First-principles data

alpha-bismuth tin oxide [Cc] by r2SCAN meta-GGA -> B_0 117 GPa
AgBe2InTe4 [I-4] by r2SCAN+rVV10 -> B_0 53 GPa
C7 Pt2 Ta8 [P4/mmm] by r2SCAN meta-GGA -> B_0 301 GPa
Ba2LuZrHO5 [Pmc21] by r2SCAN meta-GGA -> B_0 121 GPa